Computed values

Compound	Case	Theory	Remark	Energy change on reactive adsorption of the gas-phase molecule (negative if exothermic) [eV]
Cl2 adsorbed on the clean p(2×2) Si0.5Ge0.5(100) surface with buckled dimers	coverage 0.82 per nm², reacted: split into 2 × Cl (on Si), 1 Cl-Cl bond opened	RPBE-D3//r2SCAN+rVV10	the same calculation in r2SCAN+rVV10 missed its lab check; one random arrangement of the alloy	-4.63
SiMe3Cl adsorbed on bare Si(111), with adatoms and rest atoms (2×2)	coverage 0.65 per nm², reacted: split into SiC3H9 (on Si) and Cl (on Si), 1 Si-Cl bond opened	rev-vdW-DF2//r2SCAN+rVV10	the same calculation in r2SCAN+rVV10 missed its lab check; other products may be lower	-1.88
W(NtBu)2(NMe2)2 adsorbed on bare AlN(10-10)	coverage 0.59 per nm², reacted: split into WC10H24N3 (on Al and N) and C2H6N (on Al), 1 W-N bond opened	HSE06-D3//r2SCAN+rVV10	not checked against measurements; other products may be lower	-5.63
SiH2I2 on hydroxylated bixbyite In2O3(111) with 3.4 bridging OH per nm²	coverage 0.56 per nm², reacted: split into SiH2 (on O) and 2 × I (on In), 2 I-Si bonds opened	ωB97M-V//r2SCAN+rVV10	not checked against measurements; other products may be lower	-3.97
Si2H6 on wurtzite ZnO(0001) hydroxylated with 5.6 bridging OH per square nanometre	coverage 0.92 per nm², reacted: split into 2 × SiH3 (on O), 1 Si-Si bond opened	rev-vdW-DF2//r2SCAN+rVV10	not checked against measurements; electrons probably enter the slab's conduction band, so it's sensitive to the cell and method; the slab has an unscreened polarization field; other products may be lower	-1.96
XeF2 adsorbed on hydroxylated β-Ga2O3(010) with 5.8 terminal OH and 5.8 bridging OH per nm²	coverage 0.73 per nm², reacted: split into Xe (unbound) and 2 × F (on Ga), 2 Xe-F bonds opened	ωB97M-V//r2SCAN+rVV10	not checked against measurements; other products may be lower	-1.70
GeH4 adsorption on chlorinated rutile-phase TiO2(110) (2.6 Cl_t and 2.6 Cl_br per nm²)	coverage 0.87 per nm², reacted: split into GeH2 (on Cl and O) and H2 (unbound), 2 Ge-H bonds opened and 1 H-H bond formed	r2SCAN+rVV10	not checked against measurements; depends on the slab's thickness; other products may be lower	-0.63
trisilylamine adsorbed on Ge(100)-(2×1), with one OH and one H on each dimer, and every OH on the same side of the row	coverage 0.78 per nm², reacted: split into Si3NOH9 (with OH from the surface, unbound) and H (on Ge), 1 Si-H bond opened	RPBE-D3//r2SCAN+rVV10	not checked against measurements; other products may be lower	-1.35
O3 on the bare rhenium (0001) surface	coverage 0.95 per nm², reacted: split into 3 × O (on Re), 2 O-O bonds opened	rev-vdW-DF2	the same calculation in r2SCAN+rVV10 missed its lab check; other products may be lower	-12.15
ClF3 adsorbed on bare GaN(10-10)	coverage 1.01 per nm², reacted: split into Cl (on N) and 3 × F (on Ga), 3 Cl-F bonds opened	rev-vdW-DF2//r2SCAN+rVV10	not checked against measurements	-7.35
HBr on the bare ruthenium (10-10) surface	coverage 1.09 per nm², reacted: split into Br (on Ru) and H (on Ru), 1 Br-H bond opened	r2SCAN+rVV10	this method missed its lab check; other products may be lower	-2.88
O2 adsorbed on clean tetragonal W2N(001) (β-Mo2N type)	coverage 0.68 per nm², reacted: split into 2 × O (on W), 1 O-O bond opened	RPBE	the same calculation in r2SCAN+rVV10 missed its lab check; the surface is metastable, as it has a lower form; other products may be lower	-6.95
CF2 adsorbed on hydroxylated α-Al2O3(1-102), with 4.1 terminal OH and 4.1 bridging OH per nm²	coverage 0.82 per nm², reacted: split into CF (on Al and O) and F (on Al), 1 C-F bond opened	r2SCAN+rVV10	not checked against measurements; other products may be lower	-3.89
Si2Cl6 on the bare GaAs(110) surface	coverage 0.74 per nm², reacted: split into Si2Cl5 (on As) and Cl (on Ga), 1 Si-Cl bond opened	HSE06-D3//r2SCAN+rVV10	the same calculation in r2SCAN+rVV10 missed its lab check; other products may be lower	-1.89
HBr on the bare TaC(100) surface	coverage 0.78 per nm², reacted: split into Br (on Ta) and H (on Ta), 1 Br-H bond opened	RPBE	the same calculation in r2SCAN+rVV10 missed its lab check	-1.25
tricarbonyl(1,3-cyclohexadiene)ruthenium adsorbed on bare Cu2O(111)	coverage 0.81 per nm², reacted: split into RuC3O3 (on Cu and O) and C6H8 (on Cu), 4 Ru-C bonds opened	ωB97M-V//r2SCAN+rVV10	not checked against measurements; other products may be lower	-1.43
acetylacetone (enol) adsorbed on hydroxylated tetragonal SrTiO3(001), SrO-ended, with 3.3 OH that bridge two Sr and 3.3 lattice OH per nm²	coverage 0.83 per nm², reacted: split into C5H7O2 (on Sr) and H (on O), 1 O-H bond opened	ωB97M-V//r2SCAN+rVV10	not checked against measurements; the real surface's reconstruction is left out; the surface is metastable, as it has a lower form; other products may be lower	-1.98
GaMe3 adsorbed on bare diamond(100), with symmetric dimers (2×1)	coverage 0.99 per nm², reacted: split into GaCH3 (on C) and 2 × CH3 (on C), 2 Ga-C bonds opened	rev-vdW-DF2//r2SCAN+rVV10	the same calculation in r2SCAN+rVV10 missed its lab check; other products may be lower	-5.00
BuSH adsorbed on bare monoclinic ZrO2(-111)	coverage 0.75 per nm², reacted: split into C4H9S (on Zr) and H (on O), 1 S-H bond opened	HSE06-D3//r2SCAN+rVV10	not checked against measurements; other products may be lower	-1.95
CF2 adsorbate on bixbyite Y2O3(111) bearing 9.3 F per nm² from fluorination	coverage 0.52 per nm², reacted: split into CF (on O and Y) and F (on Y), 1 C-F bond opened	r2SCAN+rVV10	not checked against measurements; one of several forms of this termination; other products may be lower	-2.39
ZrCl4 on bare beta-Si3N4(10-10)	coverage 0.76 per nm², reacted: split into ZrCl2 (on N and Si) and 2 × Cl (on Si), 2 Zr-Cl bonds opened	HSE06-D3//r2SCAN+rVV10	not checked against measurements; other products may be lower	-7.23
O3 adsorbed on bare InAs(110)	coverage 0.64 per nm², reacted: split into O2 (on As and In) and O (on As and In), 1 O-O bond opened	r2SCAN+rVV10	this method missed its lab check; other products may be lower	-4.59
acetic acid adsorbed on amorphous Ta2O5 with 4.7 OH per nm²	coverage 0.79 per nm², reacted: split into C2H3O2 (on Ta) and H (on O), 1 O-H bond opened	ωB97M-V//r2SCAN+rVV10	not checked against measurements; one small patch, and a learned potential made the glass; the surface is metastable, as it has a lower form; other products may be lower	-1.50
SiHMe3 adsorbed on bare hexagonal La2O3(0001)	coverage 0.83 per nm², reacted: split into SiC3H9 (on O) and H (on La), 1 Si-H bond opened	RPBE-D3//r2SCAN+rVV10	not checked against measurements; other products may be lower	-0.37
InMe3 adsorbed on α-cristobalite SiO2(101) with 4.9 OCH3 per nm²	coverage 0.61 per nm², reacted: split into InC2H6 (on O) and C2H6 (with CH3 from the surface, unbound), 1 In-C bond opened	RPBE-D3//r2SCAN+rVV10	not checked against measurements; other products may be lower	-2.14
AlMe2(OiPr) adsorbed on fluorinated rutile SnO2(110), with 4.7 terminal F and 4.7 bridging F per nm²	coverage 0.78 per nm², reacted: split into AlC3H7O (on F and O) and C2H6 (unbound), 2 Al-C bonds opened and 1 C-C bond formed	rev-vdW-DF2//r2SCAN+rVV10	not checked against measurements; electrons probably enter the slab's conduction band, so it's sensitive to the cell and method; depends on the slab's thickness; counts from the monomer, though the vapour can be largely dimers; other products may be lower	-4.46
adsorbed HI on a bare monoclinic HfO2 (-111) surface	coverage 0.76 per nm², reacted: split into I (on Hf) and H (on O), 1 I-H bond opened	ωB97M-V//r2SCAN+rVV10	not checked against measurements; other products may be lower	-2.37
SiHCl3 adsorbed on bare Cu(100)	coverage 0.99 per nm², reacted: split into SiHCl2 (on Cu) and Cl (on Cu), 1 Si-Cl bond opened	vdW-DF2	the same calculation in r2SCAN+rVV10 missed its lab check; other products may be lower	-0.59
Sn(NMe2)4 adsorbed on bare TiN(111), ending in Ti	coverage 1.08 per nm², reacted: split into SnC6H16N3 (on Ti), C2H6N (on Ti) and 2 × H (on Ti), 1 Sn-N and 2 C-H bonds opened	r2SCAN+rVV10	this method missed its lab check; the slab's magnetism is unchecked; the slab's magnetism is probably much exaggerated	-10.75
MoCl5/freestanding 1L-MoS2 with V_S in the top S plane at a concentration of 1 per 16 sites of that plane	coverage 0.72 per nm², reacted: split into MoCl4 (unbound) and Cl (on Mo), 1 Mo-Cl bond opened	r2SCAN+rVV10	not checked against measurements; other products may be lower	-1.51
ClF3 adsorbed on bare Pt(111)	coverage 0.94 per nm², reacted: split into FCl (on Pt) and 2 × F (on Pt), 2 Cl-F bonds opened	r2SCAN+rVV10	this method missed its lab check; other products may be lower	-3.50
(H3Si)3N adsorbed on pristine Ti(0001)	coverage 0.84 per nm², reacted: split into Si3NH3 (on Ti) and 6 × H (on Ti), 6 Si-H bonds opened	vdW-DF2	the same calculation in r2SCAN+rVV10 missed its lab check	-7.15